Calculated properties

H interstitial near the nitrided SiO2/4H-SiC interface on the polar (0001) and (000-1) faces, C-face 4H-SiC(000-1) with nitrided SiO2, in the amorphous SiO2 1.2 Å from interface 2, coordinated to 1 N at charge +1 and 1 C at charge -1 / DFT-HSE06 (remark: one site in one model; shallow levels aren't counted; probably a metastable form) / stable charge with the Fermi level at the VBM of 4H-SiC 1 e / stable charge with the Fermi level at the CBM of 4H-SiC -1 e
a-Si3N4 slab terminated by NH2 (4.3 nm⁻²) and NH (4.3 nm⁻²), MoOF4 adsorbed on a full inhibitor layer of acetic acid (bound by AcOH + NH2* → C2H3O2* + NH3; 4.3 per nm²), surface cell area 1.16 nm² / transition-state theory on optB88-vdW//r2SCAN+rVV10 (remark: not checked against measurements; one patch of a glass that a learned potential made; the slab has a lower form; with estimated vibrations) / Arrhenius activation energy of molecular desorption (400 °C) 1.19 eV / log10 of the rate constant of molecular desorption in s⁻¹ (250 °C) 4.4 / log10 of the rate constant of molecular desorption in s⁻¹ (400 °C) 7.0 / log10 of the rate constant of molecular desorption in s⁻¹ (550 °C) 8.6
gaseous SiMe2I, name: iododimethylsilicon / binary-encounter-Bethe (BEB) theory on Hartree-Fock orbitals with an ωB97M-V threshold (remark: not checked against measurements) / electron-impact ionization rate coefficient (Maxwellian electrons, kT = 2 eV) 8.5e-16 m³/s / electron-impact ionization rate coefficient (Maxwellian electrons, kT = 3 eV) 5.2e-15 m³/s / electron-impact ionization rate coefficient (Maxwellian electrons, kT = 5 eV) 2.8e-14 m³/s / electron-impact ionization rate coefficient (Maxwellian electrons, kT = 10 eV) 1.2e-13 m³/s
gas-phase dissociation ZnEt(OH)⁻ → Zn(OH)⁻ + C2H5 / ωB97M-V//ωB97X-D3(BJ) (remark: not checked against measurements; the ion is at best metastable) / dissociation energy at 0 K 1.19 eV